- rhombohedral Cu2NiP (space group R3m): DFT-r2SCAN first-neighbor distance r(Ni–P) 2.20 Å, first-neighbor distance r(Cu–P) 2.38 Å
- MgIn2Sn (space group P4/mmm): DFT-r2SCAN maximum ρλ over the transport axes 8.88 ×10⁻¹⁶ Ω m²
- hexagonal AuBaGe (space group P-6m2): DFT-r2SCAN DOS at EF with SOC 0.85 per eV per atom
- tetragonal Nb4SrO6 (space group P4/mmm): DFT-r2SCAN E_f -2.64 eV atom⁻¹